DFT results

## bare Mo(110) surface, reaction InCp → In* + C5H5* (InCp = (cyclopentadienyl)indium) at a full inhibitor layer of (dimethylamino)trimethylsilane (bound by SiMe3(NMe2) → SiC5H14N* + ½ H2; 2.0 per nm²), less one molecule per cell,, surface cell area 1.54 nm², p = 10 Pa
transition-state theory on r2SCAN+rVV10 results
remark: not checked against measurements; with estimated vibrations
log10 of the net rate per site in s⁻¹, ignoring competing reactions (150 °C): 4.3
log10 of the net rate per site in s⁻¹, ignoring competing reactions (250 °C): 4.1
log10 of the net rate per site in s⁻¹, ignoring competing reactions (350 °C): 3.7

## bare TiC(100), reaction [C4H9S]* + Ru(EtCp)2 → EtCp* + [C4H9S]Ru(EtCp) (Ru(EtCp)2 = bis(ethylcyclopentadienyl)ruthenium) at a full inhibitor layer of butanethiol (bound by BuSH → C4H9S* + H*; 2.5 per nm²), less one molecule per cell,, 1.21 nm² cell, gas at 10 Pa
transition-state theory on r2SCAN+rVV10 results
remark: not checked against measurements; no saddle was found; the products lie above the transition state; with estimated vibrations
log10 of the net rate per site in s⁻¹, ignoring competing reactions (150 °C): -21.4
log10 of the net rate per site in s⁻¹, ignoring competing reactions (250 °C): -16.4
log10 of the net rate per site in s⁻¹, ignoring competing reactions (350 °C): -13.1